DFT results

Within B2GP-PLYP-D3(BJ)//ωB97X-D3(BJ), the gas-phase dissociative electron attachment e⁻ + GaMe2(O2CH) → GaMe(O2CH) + CH3⁻ (remark: not checked against measurements) is found to have a thermochemical threshold energy at 0 K of 3.35 eV.

Within PBE0-D3(BJ)//ωB97X-D3(BJ), the Ti(SH)3⁻ + SH channel of dissociative attachment to Ti(SH)4 in the gas phase (remark: not checked against measurements) is found to have a thermochemical threshold energy at 0 K of 1.19 eV.

Within B2GP-PLYP-D3(BJ)//ωB97X-D3(BJ), dissociative ionization of gaseous FeI2(CO) by electron impact to give FeI2 + CO⁺ + 2 e⁻ (remark: not checked against measurements) is found to have a thermochemical threshold energy at 0 K of 14.59 eV.

Within PBE0-D3(BJ)//ωB97X-D3(BJ), the gas-phase ion-pair formation e⁻ + WOCl4(PMe3) → WOCl4⁻ + PMe3⁺ + e⁻ (remark: not checked against measurements) is found to have a thermochemical threshold energy at 0 K of 5.15 eV.

Within r2SCAN-D4//ωB97X-D3(BJ), the gas-phase dissociative ionization e⁻ + AlCl(NHtBu) → AlCl + NHtBu⁺ (rearranged) + 2 e⁻ (remark: not checked against measurements) is found to have a thermochemical threshold energy at 0 K of 7.42 eV.

the gas-phase ion-pair formation e⁻ + WO2(NEtMe)2 → WO(NEtMe)2⁺ + O⁻ + e⁻ was studied in PBE0-D3(BJ)//ωB97X-D3(BJ) (remark: not checked against measurements), where its thermochemical threshold energy at 0 K equals 11.88 eV.

the gas-phase dissociative electron attachment e⁻ + tBu-dad → (CH3)3CNCH⁻ + (CH3)3CNCH (parent molecule: 1,4-di-tert-butyl-1,4-diazabutadiene) was studied in ωB97M-V//ωB97X-D3(BJ) (remark: not checked against measurements), where its thermochemical threshold energy at 0 K equals 3.20 eV.

Within PBE0-D3(BJ)//ωB97X-D3(BJ), dissociative electron attachment to gas-phase InI yielding I⁻ and In (remark: not checked against measurements) is found to have a thermochemical threshold energy at 0 K of 0.27 eV.

the gas-phase dissociative ionization e⁻ + OsO2F2 → OsOF2⁺ + O + 2 e⁻ was studied in B2GP-PLYP-D3(BJ)//ωB97X-D3(BJ) (remark: not checked against measurements), where its thermochemical threshold energy at 0 K equals 14.80 eV.

Within PBE0-D3(BJ)//ωB97X-D3(BJ), the gas-phase dissociative ionization e⁻ + TiI → Ti + I⁺ + 2 e⁻ (remark: not checked against measurements; includes a large, rough spin-orbit shift; a ground state's spin is unsure) is found to have a thermochemical threshold energy at 0 K of 13.70 eV.

Within B2GP-PLYP-D3(BJ)//ωB97X-D3(BJ), the gas-phase dissociative ionization e⁻ + HfCl4(PMe3) → HfCl4 + PMe3⁺ + 2 e⁻ (remark: not checked against measurements) is found to have a thermochemical threshold energy at 0 K of 8.88 eV.

the loss of O⁻ from ZrO(OH)2 on gas-phase electron attachment to leave neutral Zr(OH)2 was studied in r2SCAN-D4//ωB97X-D3(BJ) (remark: not checked against measurements; a ground state's spin is unsure), where its thermochemical threshold energy at 0 K equals 6.01 eV.

the gas-phase ion-pair formation e⁻ + PH2(SiMe3) → PH2⁻ + SiMe3⁺ + e⁻ was studied in r2SCAN-D4//ωB97X-D3(BJ) (remark: not checked against measurements), where its thermochemical threshold energy at 0 K equals 8.18 eV.

Within PBE0-D3(BJ)//ωB97X-D3(BJ), dissociative ionization of gaseous BH(PH3) by electron impact to give BH + PH3⁺ + 2 e⁻ (remark: not checked against measurements) is found to have a thermochemical threshold energy at 0 K of 11.10 eV.

Within B2GP-PLYP-D3(BJ)//ωB97X-D3(BJ), the gas-phase dissociative ionization e⁻ + nPrCOOH → CH3CH2CH2CO⁺ + OH + 2 e⁻ (parent molecule: butyric acid) (remark: this method's mean absolute error is over its lab check's limit) is found to have a thermochemical threshold energy at 0 K of 11.15 eV.

the reaction AsO(OH)(g) + e⁻ → AsO⁺(g) + OH⁻(g) + e⁻ was studied in B2GP-PLYP-D3(BJ)//ωB97X-D3(BJ) (remark: not checked against measurements), where its thermochemical threshold energy at 0 K equals 10.41 eV.

the gas-phase dissociative electron attachment e⁻ + AuMe2 → AuMe + CH3⁻ was studied in B2GP-PLYP-D3(BJ)//ωB97X-D3(BJ) (remark: not checked against measurements), where its thermochemical threshold energy at 0 K equals 1.09 eV.

Within ωB97M-V//ωB97X-D3(BJ), SbBr2⁻ formation by electron attachment to gas-phase SbFBr2 with loss of a neutral fluorine atom (remark: not checked against measurements; a ground state's spin is unsure) is found to have a thermochemical threshold energy at 0 K of 2.55 eV.

Within ωB97M-V//ωB97X-D3(BJ), the appearance of I⁺ from gaseous CCl2I under electron impact (co-products: CCl2 + 2 e⁻) (remark: not checked against measurements) is found to have a thermochemical threshold energy at 0 K of 11.83 eV.

Within PBE0-D3(BJ)//ωB97X-D3(BJ), the gas-phase ion-pair formation e⁻ + Si(NMe2)3(NEtMe) → Si(NMe2)2(NEtMe)⁺ + NMe2⁻ + e⁻ (remark: not checked against measurements) is found to have a thermochemical threshold energy at 0 K of 8.54 eV.

Within r2SCAN-D4//ωB97X-D3(BJ), the gas-phase dissociative electron attachment e⁻ + SnH(NH2)2 → SnH(NH2) + NH2⁻ (remark: not checked against measurements) is found to have a thermochemical threshold energy at 0 K of 1.07 eV.

Within r2SCAN-D4//ωB97X-D3(BJ), the gas-phase dissociative electron attachment e⁻ + GeCl2(OtBu) → GeCl(OtBu) + Cl⁻ (remark: not checked against measurements) is found to have a thermochemical threshold energy at 0 K of -1.46 eV.

Within PBE0-D3(BJ)//ωB97X-D3(BJ), the MoBr2(CO)3⁻ + CO channel of dissociative attachment to MoBr2(CO)4 in the gas phase (remark: not checked against measurements) is found to have a thermochemical threshold energy at 0 K of -2.16 eV.

Within PBE0-D3(BJ)//ωB97X-D3(BJ), the gas-phase dissociative ionization e⁻ + InBr3 → InBr2⁺ + Br + 2 e⁻ (remark: not checked against measurements) is found to have a thermochemical threshold energy at 0 K of 10.94 eV.

Within ωB97M-V//ωB97X-D3(BJ), the gas-phase dissociative ionization e⁻ + InBr3(SMe2) → InBr3 + Me2S⁺ + 2 e⁻ (remark: not checked against measurements) is found to have a thermochemical threshold energy at 0 K of 9.66 eV.

Within r2SCAN-D4//ωB97X-D3(BJ), the loss of F⁻ from CF2Br2 on gas-phase electron attachment to leave neutral CFBr2 (remark: not checked against measurements) is found to have a thermochemical threshold energy at 0 K of 1.42 eV.

Within B2GP-PLYP-D3(BJ)//ωB97X-D3(BJ), the gas-phase dissociative electron attachment e⁻ + CuH(dmap) → CuH + dmap⁻ (dmap: 1-dimethylamino-2-propoxo) (remark: not checked against measurements) is found to have a thermochemical threshold energy at 0 K of 0.43 eV.

the gas-phase electron-impact dissociative ionization e + SiH3Cl → SiH2Cl⁺ + H + 2e was studied in r2SCAN-D4//ωB97X-D3(BJ) (remark: not checked against measurements), where its thermochemical threshold energy at 0 K equals 11.73 eV.

Within r2SCAN-D4//ωB97X-D3(BJ), the gas-phase dissociative electron attachment e⁻ + AlMe3(NH3) → AlMe2(NH3)⁻ + CH3 (remark: not checked against measurements) is found to have a thermochemical threshold energy at 0 K of 3.20 eV.

the gas-phase electron-impact dissociative ionization e + SnH3Cl → SnH3⁺ + Cl + 2e was studied in CCSD(T)//ωB97X-D3(BJ) (remark: not checked against measurements), where its thermochemical threshold energy at 0 K equals 11.55 eV.

Within r2SCAN-D4//ωB97X-D3(BJ), the gas-phase dissociative electron attachment e⁻ + YCl3(NCMe) → YCl3⁻ + MeCN (NCMe: acetonitrile) (remark: not checked against measurements) is found to have a thermochemical threshold energy at 0 K of -0.24 eV.

IrClBr2⁻ formation by electron attachment to gas-phase IrCl2Br2 with loss of a neutral chlorine atom was studied in ωB97M-V//ωB97X-D3(BJ) (remark: not checked against measurements; a ground state's spin is unsure), where its thermochemical threshold energy at 0 K equals -1.37 eV.